DFT results

Within DFT (PBE), SnPb4Se5 (11-20) [R-3m] (8.7 Å film) is found to have an EA of 3.65 eV.
In the lab, CdSe (hexagonal, P63mc) shows an electron affinity of 4.95 eV. zinc-blende CdSe (110) [F-43m] (11.0 Å film) was studied in WC, where its EA equals 4.55 eV.
Within HSE06@PBE, the (100) surface of monoclinic InGaO3 [C2/m] (19.1 Å film) is found to have an EA of 4.59 eV.
Si2CN4 (100) [Aea2] (13.8 Å film) was studied in PBE0@PBE, where its EA equals 1.97 eV.
Within vdW-DF-cx, ZnHgSeTe (11-20) [P3m1] (6.5 Å film) is found to have an EA of 4.29 eV.
Within rSCAN, the (010) surface of Ga3AlPAs3 [Cm] (9.9 Å film) is found to have an EA of 4.31 eV.
Within LAK, the (100) surface of SnSi3 [C2/m] (6.6 Å film, hydrogen-capped) is found to have an EA of 3.23 eV.
AlAgS2 (11-20) [P3m1] (12.2 Å film) was studied in DFT (PBE), where its EA equals 4.35 eV.